Calculated properties

r²SCAN run on La2PtGe3 [Pmm2], Lu substituting for La (next to 10 Ge and 2 Pt), 1 in 8 finished: density of states within about 0.4 eV of the Fermi level = 0.405 states/eV per atom
optPBE-vdW run on NiRu2Nb [P4/mmm, no. 123], tantalum-for-niobium substitution, substituted fraction x = 1/8 finished: density of states within about 0.4 eV of the Fermi level = 0.851 states/eV per atom
HSE run on AlIn3N3P [P3m1, no. 156], carbon-for-nitrogen substitution (next to 1 Al), substituted fraction x = 1/12 finished: density of states within about 0.4 eV of the Fermi level = 0.057 states/eV per atom
r2SCAN+D3(BJ)-ATM run on AgPt3La4 [Pmm2, no. 25] finished: density of states within about 0.4 eV of the Fermi level = 0.772 states/eV per atom
r²SCAN run on VNbC [Pnma, no. 62] finished: density of states within about 0.4 eV of the Fermi level = 0.471 states/eV per atom
MS-PBEl run on OsZrAs [P31m, no. 157], neutral interstitial carbon, calculated in a cell of 27 atoms finished: density of states within about 0.4 eV of the Fermi level = 0.376 states/eV per atom
SCAN+rVV10 run on 9R-BaRuO3 [R-3m] finished: density of states within about 0.4 eV of the Fermi level = 0.585 states/eV per atom
r²SCAN run on CuIr2Sc4Mg [R-3m, no. 166], neutral vacant iridium site, calculated in a cell of 32 atoms finished: density of states within about 0.4 eV of the Fermi level = 0.644 states/eV per atom